Calculations on perovskite CaTiO₃:Y,Al (2 Y_Ca + 2 Al_Ti per 8 f.u.) (SQS, no configurational averaging, zero stress, space group: P1, pseudocubic axes: a ≤ b ≤ c) with PBEsol (remark: not checked against measurements; the perovskite cell's tilts and polarity may come from its cation order) yield a mean interoctahedral B–X–B bond angle of 152.9 degrees and a maximum absolute deviation of the lattice angles α, β, γ from 90° of 1.3 degrees.

Calculations on Ruddlesden-Popper Sr2HfO4 (stress-free, space group P42/ncm, the ideal Ruddlesden-Popper cell's axes a ≤ b) with LDA (remark: not checked against measurements) yield a mean interoctahedral B–X–B bond angle of 169.8 degrees.

With LDA, we obtain for perovskite SrTiO3 with 4 Ca for Sr in 8 formula units (one quasi-random cell, (001) film clamped to the lattice of SrVO3, space group Pm, pseudocubic axes a ≤ b) (remark: not checked against measurements; the perovskite cell's tilts and polarity may come from its cation order; for one orientation of the dopants) a mean interoctahedral B–X–B bond angle of 159.7 degrees and a maximum absolute deviation of the lattice angles α, β, γ from 90° of 0.1 degrees.

With PBEsol, we obtain for NaNbO₃ (perovskite) (fully optimized at 0 GPa, space group R3c, pseudocubic axes chosen so that a ≤ b ≤ c) (remark: not checked against measurements; functionals give different space groups) a mean interoctahedral B–X–B bond angle of 157.1 degrees and a maximum absolute deviation of the lattice angles α, β, γ from 90° of 0.7 degrees.

Calculations on perovskite BaZrO3 with 4 Ca for Ba in 8 formula units (one quasi-random cell, stress-free, space group Pm, pseudocubic axes a ≤ b ≤ c) with r²SCAN+rVV10 (remark: not checked against measurements; the perovskite cell's tilts and polarity may come from its cation order) yield a mean interoctahedral B–X–B bond angle of 155.5 degrees and a maximum absolute deviation of the lattice angles α, β, γ from 90° of 0.1 degrees.

Calculations on PbZrO₃ (perovskite) (fully optimized at 0 GPa, space group R3c, pseudocubic axes chosen so that a ≤ b ≤ c) with r²SCAN+rVV10 (remark: not checked against measurements) yield a mean interoctahedral B–X–B bond angle of 160.5 degrees and a maximum absolute deviation of the lattice angles α, β, γ from 90° of 0.2 degrees.

With r²SCAN+rVV10, we obtain for Ruddlesden-Popper Ba3Zr2O7 (stress-free, space group I4/mmm, the ideal Ruddlesden-Popper cell's axes a ≤ b) (remark: not checked against measurements; functionals give different space groups) a mean interoctahedral B–X–B bond angle of 178.9 degrees.

Calculations on CdTiO₃ (perovskite) (stress-free, space group Pna21, pseudocubic axes a ≤ b ≤ c) with r²SCAN+rVV10 (remark: not checked against measurements) yield a mean interoctahedral B–X–B bond angle of 149.3 degrees and a maximum absolute deviation of the lattice angles α, β, γ from 90° of 1.3 degrees.

With LDA, we obtain for perovskite CaTiO₃:La,Al (3 La_Ca + 3 Al_Ti per 8 f.u.) (SQS, no configurational averaging, zero stress, space group: P1, pseudocubic axes: a ≤ b ≤ c) (remark: not checked against measurements; the perovskite cell's tilts and polarity may come from its cation order) a mean interoctahedral B–X–B bond angle of 159.2 degrees and a maximum absolute deviation of the lattice angles α, β, γ from 90° of 0.2 degrees.

With r²SCAN+rVV10, we obtain for perovskite CaHfO3 (stress-free, space group Pnma, pseudocubic axes a ≤ b ≤ c) (remark: not checked against measurements) a mean interoctahedral B–X–B bond angle of 146.1 degrees and a maximum absolute deviation of the lattice angles α, β, γ from 90° of 1.9 degrees.

Calculations on Sr₂ZrO₄ in the Ruddlesden-Popper structure (zero-stress P42/ncm geometry, axes as in the high-symmetry RP parent cell, a ≤ b) with r²SCAN+rVV10 (remark: not checked against measurements) yield a mean interoctahedral B–X–B bond angle of 170.0 degrees.

With LDA, we obtain for Ca-alloyed SrTiO₃ perovskite with 4 Ca on the Sr sublattice per 8 formula units (one quasi-random cell, (001) film at -2% biaxial strain, space group P42mc, pseudocubic axes a ≤ b) (remark: not checked against measurements; the perovskite cell's tilts and polarity may come from its cation order; for one orientation of the dopants) a mean interoctahedral B–X–B bond angle of 159.6 degrees.

Calculations on perovskite LaErO3 (stress-free, space group Pnma, pseudocubic axes a ≤ b ≤ c) with PBEsol (remark: not checked against measurements) yield a mean interoctahedral B–X–B bond angle of 140.1 degrees and a maximum absolute deviation of the lattice angles α, β, γ from 90° of 1.9 degrees.

Calculations on SrGeO₃ (perovskite) (fully optimized at 0 GPa, space group I4/mcm, pseudocubic axes chosen so that a ≤ b ≤ c) with PBEsol (remark: not checked against measurements; its symmetry isn't settled) yield a mean interoctahedral B–X–B bond angle of 173.4 degrees.

Calculations on KTaO₃ (perovskite) (stress-free, space group Pm-3m, pseudocubic axes a ≤ b ≤ c) with LDA (remark: not checked against measurements) yield a mean interoctahedral B–X–B bond angle of 180.0 degrees.

Calculations on LaGaO₃ (perovskite) (Pnma structure fully optimized at 0 GPa, pseudocubic axes chosen so that a ≤ b ≤ c) with PBEsol (remark: not checked against measurements) yield a mean interoctahedral B–X–B bond angle of 156.8 degrees.